formula & case & theory & remark & energy above the polar orthorhombic phase (Pca2_1) [meV per formula unit] \\
\hline
antipolar orthorhombic (Pbca) HfO$_{2}$ co-doped with 6.25 cat.% Al and 3.12 cat.% Mo & fully relaxed, single Hf$_{29}$Al$_{2}$MoO$_{64}$ SQS & LDA & not checked against measurements & -6.0 \\